the reaction Al(CH3)3* + MoCl5* → Al(CH3)3Cl* + MoCl4* on Mo(321) by RPBE//rev-vdW-DF2 (remark: this method puts whole depositions too far uphill) → ΔE of reaction with adsorbates at infinite separation 0.23 eV
splitting of SiCl(CH₃)₂* into co-products SiClCH₃* and CH₃* on the (0001) face of ruthenium by RPBE//rev-vdW-DF2 (remark: not checked against measurements) → ΔE of reaction with adsorbates at infinite separation -0.23 eV